Cu (Fm-3m) by PBE => C44 78.46 GPa, speed of sound (shear waves, polycrystal) 2.399 km s⁻¹, ΘD (elastic) 350.4 K; vs experiment: C44 = 75.1 GPa (A1, single crystal, 298 K, adiabatic), transverse speed of sound = 2325 m/s (298 K, annealed), Debye temperature = 344 K (calorimetric, limit T to 0 K)
Sn5Si7 (P3m1) by MACE-MPA-0 (machine-learned potential) => C44 23.29 GPa, Poisson's ratio from the Hill-averaged bulk and shear moduli 0.322, hardness (Vickers, empirical estimate) 4.017 GPa, polycrystalline longitudinal elastic wave velocity vl 4.937 km s⁻¹, speed of sound (shear waves, polycrystal) 2.530 km s⁻¹, ΘD (elastic) 283.7 K